DFT results

tetragonal BaLaO (No. 129), neutral La on the Ba site, 24-atom supercell, referenced to the pure elements | vdW-DF-cx (remark: doubtful: it includes the strain energy of another functional's geometry) | defect formation enthalpy ΔH$_f$: 0.64 eV
hexagonal Au$_3$Ag$_3$Al$_2$ (No. 189), neutral Au on the Ag site, 24-atom supercell, referenced to the pure elements | SOGGA (remark: doubtful: it includes the strain energy of another functional's geometry) | defect formation enthalpy ΔH$_f$: 0.00 eV
SrRu2P2 (I4/mmm), neutral Ru-on-P antisite, 25-atom cell, from the pure elements | r2SCAN-L (remark: doubtful: it includes the strain energy of another functional's geometry) | defect formation enthalpy ΔH$_f$: 3.93 eV
rhombohedral Sr$_2$Au$_6$Zn$_3$ (No. 167), neutral interstitial O, 44-atom supercell, referenced to the pure elements | vdW-DF-C09 (remark: doubtful: it includes the strain energy of another functional's geometry) | defect formation enthalpy ΔH$_f$: -2.02 eV
tetragonal ScHf$_2$NbO$_8$ (No. 82), neutral O monovacancy (3-fold site), 24-atom supercell, referenced to the pure elements | GGA-PBEsol (remark: doubtful) | defect formation enthalpy ΔH$_f$: 5.72 eV
monoclinic Sr$_5$Au$_2$Sn$_5$ (No. 12), neutral Sr monovacancy (next to 1 Au, 8 Sn and 5 Sr), 36-atom supercell, referenced to the pure elements | r2SCAN+SOC | defect formation enthalpy ΔH$_f$: 2.28 eV
rhombohedral Y$_8$PtGe$_3$Te$_4$ (No. 166), neutral Te monovacancy (site 2 of 2), 32-atom supercell, referenced to the pure elements | r2SCAN+SOC (remark: doubtful: it includes the strain energy of another functional's geometry) | defect formation enthalpy ΔH$_f$: 4.14 eV
hollandite-type KCr$_4$O$_8$, neutral Cr monovacancy, 26-atom supercell, referenced to the pure elements | GGA-PBEsol | defect formation enthalpy ΔH$_f$: 5.23 eV
WMoS$_4$, neutral Mo monovacancy in a sheet, 24-atom supercell, referenced to the pure elements | PET-OMAD-S+D3(BJ) (machine-learned potential) | defect formation enthalpy ΔH$_f$: 6.23 eV
triclinic Ca$_2$AlGeAs (No. 2), neutral As monovacancy, 30-atom supercell, referenced to the pure elements | HSE06 hybrid DFT (remark: doubtful: it includes the strain energy of another functional's geometry) | defect formation enthalpy ΔH$_f$: 3.21 eV
TiTaSi (P31m), neutral Ti-on-Ta antisite, 27-atom cell, from the pure elements | SevenNet-l3i5 (machine-learned potential) | defect formation enthalpy ΔH$_f$: -0.31 eV
LaZnAl (Pnma), neutral Al vacancy, 24-atom cell, from the pure elements | GGA-PBEsol | defect formation enthalpy ΔH$_f$: 1.83 eV